Calculated properties

| formula | space group | case | functional | result |
|---|---|---|---|---|
| MgScS2 | R-3m | - | GGA-PBEsol | softest optical mode frequency at q = 0 (negative if unstable) 207.2 cm-1; basal-plane ρe-ph at room temperature 24.17 micro-ohm cm; phonon-limited resistivity along the c axis at room temperature 46.79 micro-ohm cm; electron-phonon coupling parameter 0.349; 300 K electron mean free path 5.616 nm |
| In2 Ir1 Mg4 Ni1 | #187 | - | GGA-PBEsol | softest optical mode frequency at q = 0 (negative if unstable) 65.50 cm-1 |
| Nb1 W3 | #71 | - | GGA-PBEsol | softest optical mode frequency at q = 0 (negative if unstable) 153.1 cm-1; electron-phonon coupling parameter 0.181; 300 K electron mean free path 25.90 nm |
| Cu1 Ga2 Li1 Se4 | #121 | uniaxial [100] strain of +1% | HSE06 hybrid DFT | softest optical mode frequency at q = 0 (negative if unstable) 72.09 cm-1 |
| Co1 Pb2 | #140 | cell parameters taken from CoSn2 | SevenNet-0 (machine-learned potential) | softest optical mode frequency at q = 0 (negative if unstable) 69.32 cm-1 |
| Sc1 Sn1 Te1 | #129 | at a pressure of 4 GPa | GGA-PBEsol | softest optical mode frequency at q = 0 (negative if unstable) 51.30 cm-1 |
| half-Heusler MgCuSb | F-43m | on the lattice of MgRhSb | r2SCAN meta-GGA | softest optical mode frequency at q = 0 (negative if unstable) 163.1 cm-1 |
| Sc4 Zr1 | #87 | - | HSE06 hybrid DFT | softest optical mode frequency at q = 0 (negative if unstable) 95.18 cm-1 |
| Al1 In1 S5 Te1 | #1 | - | GGA-PBEsol | softest optical mode frequency at q = 0 (negative if unstable) 45.19 cm-1; ⟨ε∞⟩ 7.420; isotropically averaged refractive index n(λ → ∞) 2.724 |
| Cs2AuBr | Fm-3m | - | PET-MAD-S 1.6 (machine-learned potential) | softest optical mode frequency at q = 0 (negative if unstable) 46.79 cm-1 |
| Ca2 O4 V1 | #139 | - | GGA-PBEsol | softest optical mode frequency at q = 0 (negative if unstable) 126.6 cm-1 |
| layered lithium niobite | - | (10-10) in-plane biaxial strain of -1% | r2SCAN meta-GGA | softest optical mode frequency at q = 0 (negative if unstable) 75.00 cm-1; ⟨ε∞⟩ 8.288; isotropically averaged refractive index n(λ → ∞) 2.879 |